Crystal & System & Method & Remark & Core-level W 4f binding-energy shift (relative to the same atom without the defect) [eV] & Initial-state part of the W 4f shift (relative to the same atom without the defect) [eV] & Final-state (screening) part of the W 4f shift (relative to the same atom without the defect) [eV] \\
\hline
single-layer WSe$_{2}$ with an amorphous HfO$_{2}$ overlayer & W atom (bonded to 5 Se at 2.49 to 2.53 Å and 2 W at 3.09 to 3.11 Å; 2.5 Å from the defect's centre; 3.1 Å into the monolayer WSe2 from the other interface) at a Se vacancy (charge 0; 1.6 Å into the monolayer WSe2 from the interface) in a stack & PBEsol ΔSCF on HSE06+D3(BJ) geometries & atoms' shifts narrowly missed their lab check; one small model of the interface & -0.01 & 0.03 & -0.04 \\